Computed values

formula; system; theory; remark; result
a-InGaZnO4 terminated by OH at an areal density of 6.9 nm⁻²; loss peak (mostly the O-H stretch of hydrogen-bonded OH bonded to Ga and In) in the infrared difference spectrum (after less before, reacting groups only, field normal to the surface, 20 cm-1 line width) of the step O-MoO2Cl* + H2O → O-MoO2(OH)* + HCl (earlier: MoO2Cl2 binds at O-H and loses Cl as HCl), simulation cell of 1.2 nm²; r2SCAN+rVV10; "such values missed their lab check in r2SCAN+rVV10; one small patch, and a learned potential made the glass; the product may have lower forms"; harmonic wavenumber 3372 cm-1
(Y, Ta):HfO2, antipolar orthorhombic Pbca, Y/(all cations) = 6.25%, Ta/(all cations) = 6.25%; -2% biaxial strain relative to the polar phase's (001) plane, lowest-energy orientation for this phase, one Hf28Y2Ta2O64 SQS cell; HSE06 on r2SCAN+rVV10 geometries; not checked against measurements; calculated band gap (counting any defect levels) 5.36 eV
β-Si3N4(0001) surface terminated with 6.0 NH2 and 6.0 NH per nm²; "band of the bend of CH bonded to two C (mixed with the C-C stretch of CH bonded to two C; the highest in wavenumber of 9 such; one mode per cell) at the reacting site after the step N-H* + SiPh(OMe)3 → N-SiPh(OMe)2* + MeOH, simulation cell of 1.5 nm²"; rev-vdW-DF2; "not checked against measurements; the product may have lower forms"; infrared intensity (per cell, field normal to the surface) 0.0 km/mol
SiH3 on Si-terminated Mo3Si(110) with 8.9 preadsorbed Si atoms per nm²; A = 1.35 nm²; RPBE//rev-vdW-DF2; the same calculation in rev-vdW-DF2 missed its lab check on clean surfaces; "formation energy (against SiH4(g) and H2(g)) -0.42 eV; change in adsorption energy from the clean surface (positive if weaker) 0.26 eV"